According to HSE06 ΔSCF on r2SCAN+rVV10 geometries, a Sb atom (in C4H11N2Sb; bonded to 2 N, and to O of the surface) of the adsorbed product of the step O-Sb(NMe2)2* + H → O-Sb(NMe2)(NMeCH2)* + H2 (earlier: Sb(NMe2)3 binds at O-H and loses NMe2 as HNMe2) on silanol-terminated SiO2 (α-cristobalite, (101) face) with 4.9 single ≡Si–OH sites per nm² (adsorption density 0.61 nm⁻²) (remark: not checked against measurements; the product may have lower forms; less sure, as electrons probably drifted into a level that the hole pulls down) has a core-level Sb 3d5/2 binding-energy shift (relative to Sb bonded to 3 N in gaseous Sb(NMe2)3) of 0.97 eV.